Calculations on NiYZn$_{4}$ in P$\bar{6}$m2, #187 with DFT (r2SCAN) yield a magnetic moment of 0.00 μB per atom.

With DFT-PBEsol, we obtain for Cu$_{2}$Fe$_{2}$S$_{3}$Te in C2, #5 a largest atomic moment of 2.51 μB, a magnetisation of 0.00 T, a size of the spin polarisation at Fermi level of 0.0 % and a lead of parallel spins over the best other order of -137 meV per magnetic atom.

Calculations on RbFeTi3O8 in Amm2 with DFT (r2SCAN) yield a largest atomic moment of 3.75 μB, a magnetisation of 0.00 T and a lead of parallel spins over the best other order of -132 meV per magnetic atom.

With r2SCAN+rVV10, we obtain for Ba$_{2}$Cl$_{7}$Gd in P2$_{1}$/c, #14 (remark: the magnetic order is undecided) a largest atomic moment of 6.96 μB, a magnetisation of 0.29 T and a lead of parallel spins over the best other order of 0.0 meV per magnetic atom.

Calculations on AuPbY in Pnma, #62 (treated as non-magnetic) with DFT (r2SCAN) yield a density of 11.14 g/cm³, a cohesive energy of 4.09 eV/atom and a states at Fermi level of 0.47 per eV per atom.

With DFT (r2SCAN), we obtain for yttrium oxybromide (YOBr) in P4/nmm, #129 an electronic permittivity by r2SCAN of 3.89.

With DFT-PBE, we obtain for cadmium sulphide (CdS) in R3m, #160 a magnetic moment of 0.00 μB per atom.

Calculations on Th2Cu2ZnGe in P-6m2 with DFT (r2SCAN) yield a volume of 20.8 Å³ per atom.